DFT results

* Ti3GeO8 (Cmmm, No. 65): r2SCANh magnetic moment 0.00 μB per atom
* CuCo (P-3m1, No. 164): r2SCAN (remark: the magnetic order is undecided) magnetic moment 0.00 μB per atom
* BeGeB2P4 (I-4, No. 82): r2SCAN magnetic moment 0.00 μB per atom
* Zn5LiN4 (P-42m, No. 111): r2SCAN magnetic moment 0.00 μB per atom